Formula	Space group	System	Method	Remark	Result
ZnAlAsS	R3m	biaxially strained by +3% in the (10-10) plane	DFT-PBEsol	doubtful	orientationally averaged electronic relative permittivity ε_r,∞ 7.923; isotropically averaged refractive index n(λ → ∞) 2.815
TeSe2	C2/m	+2% strain along the [001] axis, no transverse cell relaxation	r²SCAN+D3(BJ)	-	min. optical phonon freq. at Γ (imag. as negative) -81.72 1/cm
Nb2Mo3	R-3m	-	LDA (VWN)	-	calculated band gap 0.0 eV
B3P2Sb	P3m1	biaxially strained by -0.5% in the (0001) plane	DFT-PBEsol	without LO-TO splitting	top zone-centre optical mode 798 1/cm
Cu2TlGaS4	I-4	-	DFT-PBEsol	-	cell volume per atom 20 Å³ per atom
MgY3C	Pm-3m	+3% uniaxial strain along [110], other dimensions held	DFT-PBEsol	without LO-TO splitting	top zone-centre optical mode 277 1/cm
MnZnSn	P4/nmm	-	DFT (LDA)	not the ground state	electronic density of states near the Fermi level (within about 0.2 eV) 0.798 states/eV per atom; spin polarisation of the electronic states near the Fermi level -29.97 %; max. atomic spin moment m_s 2.563 Bohr magnetons
WAlS4	Cmmm	-	r²SCAN+SOC	-	E_f -0.7 eV/atom